First-principles data

r2SCAN run on La2Cu3AgGa4 [P-4m2] finished: imaginary part of the interband dielectric function at 0.5 eV = 73, imaginary part of the interband dielectric function at 0.75 eV = 40, imaginary part of the interband dielectric function at 1 eV = 27, imaginary part of the interband dielectric function at 1.25 eV = 22, imaginary part of the interband dielectric function at 1.5 eV = 20, imaginary part of the interband dielectric function at 2 eV = 14
r2SCAN run on CaGa5 [I4/mmm] finished: imaginary part of the interband dielectric function at 3 eV = 26, imaginary part of the interband dielectric function at 5 eV = 5.8
r2SCAN run on Ta5Mo2 [C2/m] finished: imaginary part of the interband dielectric function at 3 eV = 19, imaginary part of the interband dielectric function at 5 eV = 17
r2SCAN run on Mg5Sb4 [Cmce] finished: imaginary part of the interband dielectric function at 3 eV = 22, imaginary part of the interband dielectric function at 5 eV = 7.5
r2SCAN run on CaPtGa3 [I4mm] finished: imaginary part of the interband dielectric function at 0.5 eV = 32, imaginary part of the interband dielectric function at 0.75 eV = 28, imaginary part of the interband dielectric function at 1 eV = 30, imaginary part of the interband dielectric function at 1.25 eV = 33, imaginary part of the interband dielectric function at 1.5 eV = 34, imaginary part of the interband dielectric function at 2 eV = 18
r2SCAN run on La3Ru2Sn2 [Immm] finished: imaginary part of the interband dielectric function at 3 eV = 13, imaginary part of the interband dielectric function at 5 eV = 6.5
r2SCAN run on CaAu3Al3 [P2_1/m] finished: imaginary part of the interband dielectric function at 0.5 eV = 110, imaginary part of the interband dielectric function at 0.75 eV = 78, imaginary part of the interband dielectric function at 1 eV = 51, imaginary part of the interband dielectric function at 1.25 eV = 37, imaginary part of the interband dielectric function at 1.5 eV = 24, imaginary part of the interband dielectric function at 2 eV = 14
r2SCAN run on RhPd2Zn5 [I4/mmm] finished: imaginary part of the interband dielectric function at 0.5 eV = 77, imaginary part of the interband dielectric function at 0.75 eV = 45, imaginary part of the interband dielectric function at 1 eV = 30, imaginary part of the interband dielectric function at 1.25 eV = 29, imaginary part of the interband dielectric function at 1.5 eV = 24, imaginary part of the interband dielectric function at 2 eV = 13
r2SCAN run on Zr3Se4 [Cmmm] finished: imaginary part of the interband dielectric function at 3 eV = 4.7, imaginary part of the interband dielectric function at 5 eV = 9.1
r2SCAN run on Y4Pd3Pt [Pm] finished: imaginary part of the interband dielectric function at 3 eV = 9.3, imaginary part of the interband dielectric function at 5 eV = 7.1
r2SCAN run on LaMgAuGa2 [Imm2] finished: imaginary part of the interband dielectric function at 3 eV = 14, imaginary part of the interband dielectric function at 5 eV = 6.4
r2SCAN run on YZr5N4 [C2/m] finished: imaginary part of the interband dielectric function at 0.5 eV = 35, imaginary part of the interband dielectric function at 0.75 eV = 27, imaginary part of the interband dielectric function at 1 eV = 26, imaginary part of the interband dielectric function at 1.25 eV = 23, imaginary part of the interband dielectric function at 1.5 eV = 22, imaginary part of the interband dielectric function at 2 eV = 18
r2SCAN run on V2Ru3Ir [P2/m] finished: imaginary part of the interband dielectric function at 0.5 eV = 84, imaginary part of the interband dielectric function at 0.75 eV = 65, imaginary part of the interband dielectric function at 1 eV = 55, imaginary part of the interband dielectric function at 1.25 eV = 58, imaginary part of the interband dielectric function at 1.5 eV = 50, imaginary part of the interband dielectric function at 2 eV = 51
r2SCAN run on YFe8Al4 [I4/mmm] finished: imaginary part of the interband dielectric function at 3 eV = 11, imaginary part of the interband dielectric function at 5 eV = 6.9
r2SCAN run on Mg2Pd3Ag [P-3m1] finished: imaginary part of the interband dielectric function at 0.5 eV = 74, imaginary part of the interband dielectric function at 0.75 eV = 48, imaginary part of the interband dielectric function at 1 eV = 29, imaginary part of the interband dielectric function at 1.25 eV = 18, imaginary part of the interband dielectric function at 1.5 eV = 14, imaginary part of the interband dielectric function at 2 eV = 12
r2SCAN run on Mg3Ni7As4 [C2/m] finished: imaginary part of the interband dielectric function at 3 eV = 12, imaginary part of the interband dielectric function at 5 eV = 7.1